Calculated properties

compound & system & functional & remark & result \\
\hline
non-crystalline In–Ga–Zn oxide with [In]:[Ga]:[Zn] = 2:1:3 & O atom (neighbours Ga at 1.93 Å (which has 4 O), In at 2.08 Å (5 O), In at 2.23 Å (6 O); 1.95 Å from the defect) at an O vacancy (charge +2; the missing O was bonded to 3 In and 1 Zn; nearest metals In at 2.1 Å, In at 2.4 Å, In at 2.7 Å, Zn at 2.8 Å and Zn at 3.4 Å), broadening = 1 eV, energy calibrated to expt. ZnO peak & r²SCAN with a full core hole & such values missed their lab check; a learned potential made the glass; includes a lasting rearrangement of the glass & E_onset (O K-edge, σ = 0.25 Mb) 531.18 eV; O K-edge XAS intensity-weighted average energy (IWAE, 528–548 eV) 538.45 eV; photon energy of the 1st of 4 absorption maxima at the oxygen K edge 533.1 eV; energy of the 2nd of 4 peaks in the O K-edge XANES 538.4 eV; energy of the 3rd of 4 absorption maxima at the oxygen K edge 542.8 eV; E_peak (O K-edge XAS, peak 4 of 4) 545.8 eV \\
non-crystalline In–Ga–Zn oxide with [In]:[Ga]:[Zn] = 2:3:1 & O atom (neighbours Ga at 1.96 Å (which has 5 O), In at 2.10 Å (6 O), In at 2.28 Å (6 O), In at 2.37 Å (6 O)), quenched structure 3, no defects, broadening of 1 eV, energy axis shifted so the ZnO peak matches experiment & r²SCAN with a full core hole & such values missed their lab check; a learned potential made the glass & E_onset (O K-edge, σ = 0.25 Mb) 531.87 eV; O K-edge XAS intensity-weighted average energy (IWAE, 528–548 eV) 538.38 eV; photon energy of the 1st of 3 absorption maxima at the oxygen K edge 533.4 eV; energy of the 2nd of 3 peaks in the O K-edge XANES 536.3 eV; energy of the 3rd of 3 absorption maxima at the oxygen K edge 538.5 eV \\
non-crystalline In–Ga–Zn oxide with [In]:[Ga]:[Zn] = 1:4:1 & O atom (neighbours Ga at 1.79 Å (which has 4 O), Ga at 1.84 Å (5 O), Ga at 2.08 Å (6 O)), quenched structure 1, no defects, broadening of 1 eV, energy axis shifted so the ZnO peak matches experiment & r²SCAN with a full core hole & such values missed their lab check; a learned potential made the glass & E_onset (O K-edge, σ = 0.25 Mb) 532.67 eV; O K-edge XAS intensity-weighted average energy (IWAE, 528–548 eV) 539.00 eV; photon energy of the 1st of 2 absorption maxima at the oxygen K edge 534.7 eV; energy of the 2nd of 2 peaks in the O K-edge XANES 539.0 eV \\
non-crystalline In–Ga–Zn oxide with [In]:[Ga]:[Zn] = 4:2:3 & O atom (neighbours Ga at 1.80 Å (which has 4 O), Zn at 2.02 Å (5 O), In at 2.05 Å (5 O)), quenched structure 5, no defects, broadening of 1 eV, energy axis shifted so the ZnO peak matches experiment & r²SCAN with a full core hole & such values missed their lab check; a learned potential made the glass & E_onset (O K-edge, σ = 0.25 Mb) 531.34 eV; O K-edge XAS intensity-weighted average energy (IWAE, 528–548 eV) 538.99 eV; photon energy of the 1st of 4 absorption maxima at the oxygen K edge 533.9 eV; energy of the 2nd of 4 peaks in the O K-edge XANES 536.2 eV; energy of the 3rd of 4 absorption maxima at the oxygen K edge 538.0 eV; E_peak (O K-edge XAS, peak 4 of 4) 540.7 eV \\
low-density a-InGaZnO4 model with ρ = 4.75 g·cm⁻³ & O atom (neighbours Zn at 1.82 Å (which has 3 O), In at 2.10 Å (5 O), In at 2.23 Å (5 O); 3.91 Å from the defect) at an O vacancy (charge 0; the missing O was bonded to 3 In and 1 Ga; nearest metals In at 2.0 Å, Ga at 2.0 Å, In at 2.2 Å, In at 2.5 Å and Zn at 3.5 Å), broadening = 1 eV, energy calibrated to expt. ZnO peak & r²SCAN with a full core hole & such values missed their lab check; a learned potential made the glass & E_onset (O K-edge, σ = 0.25 Mb) 530.65 eV; O K-edge XAS intensity-weighted average energy (IWAE, 528–548 eV) 538.54 eV; photon energy of the 1st of 5 absorption maxima at the oxygen K edge 533.1 eV; energy of the 2nd of 5 peaks in the O K-edge XANES 536.4 eV; energy of the 3rd of 5 absorption maxima at the oxygen K edge 538.5 eV; E_peak (O K-edge XAS, peak 4 of 5) 542.9 eV \\
non-crystalline In–Ga–Zn oxide with [In]:[Ga]:[Zn] = 10:1:1 & O atom (neighbours In at 2.12 Å (which has 6 O), In at 2.18 Å (6 O), In at 2.20 Å (6 O), In at 2.30 Å (6 O)), quenched structure 7, no defects, broadening of 1 eV, energy axis shifted so the ZnO peak matches experiment & r²SCAN with half a core hole & such values missed their lab check; a learned potential made the glass & E_onset (O K-edge, σ = 0.25 Mb) 531.60 eV; O K-edge XAS intensity-weighted average energy (IWAE, 528–548 eV) 538.40 eV; photon energy of the 1st of 2 absorption maxima at the oxygen K edge 533.6 eV; energy of the 2nd of 2 peaks in the O K-edge XANES 538.8 eV \\
non-crystalline In–Ga–Zn oxide with [In]:[Ga]:[Zn] = 1:3:6 & O atom (neighbours Ga at 1.86 Å (which has 4 O), Zn at 2.02 Å (4 O), Zn at 2.03 Å (4 O), Zn at 2.11 Å (4 O)), quenched structure 8, no defects, broadening of 1 eV, energy axis shifted so the ZnO peak matches experiment & LAK with a full core hole on r²SCAN geometries & such values missed their lab check; a learned potential made the glass & E_onset (O K-edge, σ = 0.25 Mb) 532.65 eV; O K-edge XAS intensity-weighted average energy (IWAE, 528–548 eV) 538.53 eV; photon energy of the 1st of 3 absorption maxima at the oxygen K edge 534.7 eV; energy of the 2nd of 3 peaks in the O K-edge XANES 536.7 eV; energy of the 3rd of 3 absorption maxima at the oxygen K edge 545.3 eV \\
amorphous gallium zinc oxide with an atomic Ga:Zn ratio of 1:5 & O atom (neighbours Zn at 1.96 Å (which has 4 O), Zn at 1.97 Å (4 O), Zn at 2.04 Å (4 O), Zn at 2.05 Å (4 O)), quenched structure 6, no defects, broadening of 1 eV, energy axis shifted so the ZnO peak matches experiment & LAK with a full core hole on r²SCAN geometries & such values missed their lab check; a learned potential made the glass & E_onset (O K-edge, σ = 0.25 Mb) 532.05 eV; O K-edge XAS intensity-weighted average energy (IWAE, 528–548 eV) 538.43 eV; photon energy of the 1st of 4 absorption maxima at the oxygen K edge 533.6 eV; energy of the 2nd of 4 peaks in the O K-edge XANES 534.8 eV; energy of the 3rd of 4 absorption maxima at the oxygen K edge 541.7 eV; E_peak (O K-edge XAS, peak 4 of 4) 544.0 eV \\
amorphous In-Ga-Zn oxide (In:Ga:Zn = 3:1:2) & O atom (neighbours Zn at 1.97 Å (which has 4 O), In at 2.10 Å (6 O), In at 2.19 Å (4 O), In at 2.42 Å (7 O); 3.58 Å from the defect) at an O vacancy (charge 0; the missing O was bonded to 3 In and 1 Ga; nearest metals In at 1.9 Å, In at 2.1 Å, In at 2.3 Å, Ga at 2.9 Å and Zn at 3.3 Å), 1 eV broadening, energy scale calibrated to ZnO's measured peak & LAK with a full core hole on r²SCAN geometries & such values missed their lab check; a learned potential made the glass & E_onset (O K-edge, σ = 0.25 Mb) 531.20 eV; O K-edge XAS intensity-weighted average energy (IWAE, 528–548 eV) 538.38 eV; photon energy of the 1st of 4 absorption maxima at the oxygen K edge 533.6 eV; energy of the 2nd of 4 peaks in the O K-edge XANES 536.9 eV; energy of the 3rd of 4 absorption maxima at the oxygen K edge 541.9 eV; E_peak (O K-edge XAS, peak 4 of 4) 547.2 eV \\
amorphous gallium zinc oxide with an atomic Ga:Zn ratio of 1:2 & O atom (neighbours Ga at 1.79 Å (which has 4 O), Zn at 1.87 Å (4 O), Zn at 1.93 Å (4 O)), quenched structure 2, no defects, broadening of 1 eV, energy axis shifted so the ZnO peak matches experiment & r²SCAN with a full core hole & such values missed their lab check; a learned potential made the glass & E_onset (O K-edge, σ = 0.25 Mb) 532.33 eV; O K-edge XAS intensity-weighted average energy (IWAE, 528–548 eV) 538.67 eV; photon energy of the 1st of 2 absorption maxima at the oxygen K edge 535.4 eV; energy of the 2nd of 2 peaks in the O K-edge XANES 544.2 eV \\
amorphous In-Ga-Zn oxide (In:Ga:Zn = 5:1:6) & O atom (neighbours In at 2.02 Å (which has 5 O), In at 2.08 Å (5 O), In at 2.17 Å (6 O), In at 2.58 Å (6 O)), defect-free, quenched sample 6, 1 eV broadening, energy scale calibrated to ZnO's measured peak & LAK with a full core hole on r²SCAN geometries & such values missed their lab check; a learned potential made the glass & E_onset (O K-edge, σ = 0.25 Mb) 531.17 eV; O K-edge XAS intensity-weighted average energy (IWAE, 528–548 eV) 538.27 eV; photon energy of the 1st of 2 absorption maxima at the oxygen K edge 532.9 eV; energy of the 2nd of 2 peaks in the O K-edge XANES 539.4 eV \\
amorphous gallium zinc oxide with an atomic Ga:Zn ratio of 1:1 & random O atom, defect-free & LAK with a full core hole on r²SCAN geometries & such values missed their lab check; a learned potential made the glass & O K-edge onset for O bonded to 3 Ga (σ = 0.25 Mb, 1 eV broadening, calibrated to expt. ZnO peak, avg. of 5 sites) 532.72 eV; O K-edge absorption onset averaged over the 12 sites bonded to 1 Ga and 2 Zn (0.25 Mb threshold, 1 eV broadening, calibrated to the measured ZnO peak) 532.11 eV; O K-edge absorption onset averaged over the 12 sites bonded to 1 Ga and 3 Zn (0.25 Mb threshold, 1 eV broadening, calibrated to the measured ZnO peak) 532.35 eV; mean O K-edge centroid energy for 64 sites (528–548 eV window, 1 eV broadening, calibrated against the experimental ZnO peak) 538.66 eV; center of gravity of the O K-edge absorption spectrum between 528 and 548 eV (broadened by 1 eV, calibrated against the measured peak of ZnO, lowest of 64 sites) 538.15 eV; spectral centre of mass of the O K-edge absorption (528 to 548 eV, 1 eV smearing, calibrated using the measured peak of ZnO, maximum among 64 sites) 539.24 eV \\
non-crystalline In–Ga–Zn oxide with [In]:[Ga]:[Zn] = 3:2:1 & O atom (of a hydroxyl; neighbours Ga at 1.86 Å (which has 4 O), In at 2.19 Å (6 O); H at 0.995 Å; 1.0 Å from the defect) at interstitial H (charge +1; as a hydroxyl; nearest metals Ga at 2.5 Å, In at 2.7 Å, Zn at 2.8 Å, Ga at 3.1 Å and In at 3.1 Å), broadening = 1 eV, energy calibrated to expt. ZnO peak & r²SCAN with half a core hole & such values missed their lab check; a learned potential made the glass; includes a lasting rearrangement of the glass & E_onset (O K-edge, σ = 0.25 Mb) 533.85 eV; O K-edge XAS intensity-weighted average energy (IWAE, 528–548 eV) 540.10 eV; photon energy of the 1st of 3 absorption maxima at the oxygen K edge 535.9 eV; energy of the 2nd of 3 peaks in the O K-edge XANES 538.9 eV; energy of the 3rd of 3 absorption maxima at the oxygen K edge 541.2 eV \\
amorphous gallium zinc oxide with an atomic Ga:Zn ratio of 2:1 & O atom (neighbours Ga at 1.84 Å (which has 4 O), Ga at 1.88 Å (4 O), Ga at 1.92 Å (5 O); 1.85 Å from the defect) at an O vacancy (charge +2; the missing O was bonded to 2 Ga and 1 Zn; nearest metals Ga at 1.9 Å, Ga at 2.2 Å, Zn at 2.5 Å, Ga at 3.4 Å and Ga at 3.5 Å), broadening = 1 eV, energy calibrated to expt. ZnO peak & r²SCAN with half a core hole & such values missed their lab check; a learned potential made the glass & E_onset (O K-edge, σ = 0.25 Mb) 533.32 eV; O K-edge XAS intensity-weighted average energy (IWAE, 528–548 eV) 539.31 eV; photon energy of the 1st of 2 absorption maxima at the oxygen K edge 536.1 eV; energy of the 2nd of 2 peaks in the O K-edge XANES 545.7 eV \\
amorphous In-Ga-Zn oxide (In:Ga:Zn = 4:1:1) & O atom (neighbours Ga at 2.01 Å (which has 6 O), In at 2.14 Å (5 O), In at 2.19 Å (6 O)), defect-free, quenched sample 5, rearranged to a lower form, 1 eV broadening, energy scale calibrated to ZnO's measured peak & LAK with a full core hole on r²SCAN geometries & such values missed their lab check; a learned potential made the glass & E_onset (O K-edge, σ = 0.25 Mb) 530.82 eV; O K-edge XAS intensity-weighted average energy (IWAE, 528–548 eV) 538.23 eV; photon energy of the 1st of 5 absorption maxima at the oxygen K edge 532.7 eV; energy of the 2nd of 5 peaks in the O K-edge XANES 534.5 eV; energy of the 3rd of 5 absorption maxima at the oxygen K edge 536.3 eV; E_peak (O K-edge XAS, peak 4 of 5) 539.8 eV \\
amorphous In-Ga oxide (In:Ga = 1:5) & O atom (neighbours Ga at 1.83 Å (which has 4 O), Ga at 1.84 Å (4 O), In at 2.19 Å (6 O)), defect-free, quenched sample 6, 1 eV broadening, energy scale calibrated to ZnO's measured peak & r²SCAN with a full core hole & such values missed their lab check; a learned potential made the glass & E_onset (O K-edge, σ = 0.25 Mb) 532.56 eV; O K-edge XAS intensity-weighted average energy (IWAE, 528–548 eV) 538.61 eV; photon energy of the 1st of 3 absorption maxima at the oxygen K edge 534.6 eV; energy of the 2nd of 3 peaks in the O K-edge XANES 537.3 eV; energy of the 3rd of 3 absorption maxima at the oxygen K edge 545.5 eV \\
amorphous indium zinc oxide with an atomic In:Zn ratio of 1:5 & O atom (neighbours Zn at 1.95 Å (which has 4 O), Zn at 2.01 Å (4 O), Zn at 2.01 Å (4 O), In at 2.19 Å (5 O)), quenched structure 2, no defects, broadening of 1 eV, energy axis shifted so the ZnO peak matches experiment & LAK with a full core hole on r²SCAN geometries & such values missed their lab check; a learned potential made the glass & E_onset (O K-edge, σ = 0.25 Mb) 531.76 eV; O K-edge XAS intensity-weighted average energy (IWAE, 528–548 eV) 538.63 eV; photon energy of the 1st of 4 absorption maxima at the oxygen K edge 534.0 eV; energy of the 2nd of 4 peaks in the O K-edge XANES 536.2 eV; energy of the 3rd of 4 absorption maxima at the oxygen K edge 541.0 eV; E_peak (O K-edge XAS, peak 4 of 4) 545.7 eV \\
amorphous indium zinc oxide with an atomic In:Zn ratio of 1:2 & O atom (neighbours Zn at 1.91 Å (which has 4 O), Zn at 1.94 Å (4 O), Zn at 1.97 Å (4 O), Zn at 2.01 Å (4 O)), quenched structure 2, no defects, broadening of 1 eV, energy axis shifted so the ZnO peak matches experiment & r²SCAN with a full core hole & such values missed their lab check; a learned potential made the glass & E_onset (O K-edge, σ = 0.25 Mb) 532.58 eV; O K-edge XAS intensity-weighted average energy (IWAE, 528–548 eV) 538.89 eV; photon energy of the 1st of 2 absorption maxima at the oxygen K edge 535.3 eV; energy of the 2nd of 2 peaks in the O K-edge XANES 544.7 eV \\
amorphous indium gallium oxide with an atomic In:Ga ratio of 1:1 & O atom (neighbours Ga at 1.86 Å (which has 5 O), In at 2.09 Å (5 O), In at 2.19 Å (6 O)), quenched structure 5, no defects, broadening of 1 eV, energy axis shifted so the ZnO peak matches experiment & LAK with a full core hole on r²SCAN geometries & such values missed their lab check; a learned potential made the glass & E_onset (O K-edge, σ = 0.25 Mb) 531.57 eV; O K-edge XAS intensity-weighted average energy (IWAE, 528–548 eV) 538.57 eV; photon energy of the 1st of 2 absorption maxima at the oxygen K edge 533.6 eV; energy of the 2nd of 2 peaks in the O K-edge XANES 538.3 eV \\
amorphous indium zinc oxide with an atomic In:Zn ratio of 1:3 & O atom (neighbours Zn at 2.02 Å (which has 4 O), Zn at 2.03 Å (4 O), In at 2.20 Å (5 O), In at 2.24 Å (6 O)), quenched structure 6, no defects, broadening of 1 eV, energy axis shifted so the ZnO peak matches experiment & r²SCAN with half a core hole & such values missed their lab check; a learned potential made the glass & E_onset (O K-edge, σ = 0.25 Mb) 531.27 eV; O K-edge XAS intensity-weighted average energy (IWAE, 528–548 eV) 538.43 eV; photon energy of the 1st of 4 absorption maxima at the oxygen K edge 533.3 eV; energy of the 2nd of 4 peaks in the O K-edge XANES 536.1 eV; energy of the 3rd of 4 absorption maxima at the oxygen K edge 539.0 eV; E_peak (O K-edge XAS, peak 4 of 4) 544.4 eV \\
amorphous indium gallium oxide with an atomic In:Ga ratio of 1:2 & O atom (neighbours Ga at 1.88 Å (which has 5 O), In at 2.06 Å (6 O), In at 2.17 Å (6 O); 3.12 Å from the defect) at an O vacancy (charge 0; the missing O was bonded to 3 Ga; nearest metals Ga at 1.5 Å, Ga at 1.5 Å, Ga at 2.4 Å, Ga at 3.0 Å and Ga at 3.0 Å), broadening = 1 eV, energy calibrated to expt. ZnO peak & LAK with a full core hole on r²SCAN geometries & such values missed their lab check; a learned potential made the glass & E_onset (O K-edge, σ = 0.25 Mb) 531.36 eV; O K-edge XAS intensity-weighted average energy (IWAE, 528–548 eV) 538.81 eV; photon energy of the 1st of 5 absorption maxima at the oxygen K edge 532.6 eV; energy of the 2nd of 5 peaks in the O K-edge XANES 534.4 eV; energy of the 3rd of 5 absorption maxima at the oxygen K edge 537.0 eV; E_peak (O K-edge XAS, peak 4 of 5) 540.7 eV \\
non-crystalline In–Ga–Zn oxide with [In]:[Ga]:[Zn] = 1:2:1 & O atom (neighbours Ga at 1.85 Å (which has 4 O), In at 2.10 Å (6 O), In at 2.11 Å (6 O)), quenched structure 6, no defects, broadening of 1 eV, energy axis shifted so the ZnO peak matches experiment & LAK with a full core hole on r²SCAN geometries & such values missed their lab check; a learned potential made the glass & E_onset (O K-edge, σ = 0.25 Mb) 531.83 eV; O K-edge XAS intensity-weighted average energy (IWAE, 528–548 eV) 538.46 eV; photon energy of the 1st of 2 absorption maxima at the oxygen K edge 533.7 eV; energy of the 2nd of 2 peaks in the O K-edge XANES 538.3 eV \\
amorphous In-Ga oxide (In:Ga = 3:1) & O atom (neighbours In at 2.08 Å (which has 5 O), In at 2.12 Å (5 O), In at 2.12 Å (5 O); 2.68 Å from the defect) at an O vacancy (charge +2; the missing O was bonded to 3 In; nearest metals In at 2.4 Å, In at 2.6 Å, In at 2.8 Å, In at 2.8 Å and Ga at 2.9 Å), 1 eV broadening, energy scale calibrated to ZnO's measured peak & LAK with a full core hole on r²SCAN geometries & such values missed their lab check; a learned potential made the glass & E_onset (O K-edge, σ = 0.25 Mb) 531.05 eV; O K-edge XAS intensity-weighted average energy (IWAE, 528–548 eV) 537.96 eV; photon energy of the 1st of 4 absorption maxima at the oxygen K edge 533.5 eV; energy of the 2nd of 4 peaks in the O K-edge XANES 537.3 eV; energy of the 3rd of 4 absorption maxima at the oxygen K edge 539.6 eV; E_peak (O K-edge XAS, peak 4 of 4) 544.1 eV \\
non-crystalline In–Ga–Zn oxide with [In]:[Ga]:[Zn] = 1:3:2 & random O atom, defect-free & r²SCAN with a full core hole & such values missed their lab check; a learned potential made the glass & 64-site average of the O K-shell photoabsorption threshold E_th (0.25 Mb crossing, 1 eV smearing, calibrated to the experimental ZnO peak position) 532.41 eV; lowest site-resolved O K-edge NEXAFS onset (64 sites, threshold of 0.25 Mb, spectra broadened by 1 eV and calibrated to the experimental peak of ZnO) 531.23 eV; highest O K-edge XAS onset energy among 64 sites (at a cross section of 0.25 Mb, broadened by 1 eV, aligned to the experimental ZnO peak) 533.34 eV; O K-edge onset std. dev. (1σ, 64 sites) 0.46 eV; O K-edge absorption onset averaged over the 17 sites bonded to 2 Ga and 1 Zn (0.25 Mb threshold, 1 eV broadening, calibrated to the measured ZnO peak) 532.66 eV; O K-edge onset for O bonded to 3 Ga (σ = 0.25 Mb, 1 eV broadening, calibrated to expt. ZnO peak, avg. of 7 sites) 532.95 eV \\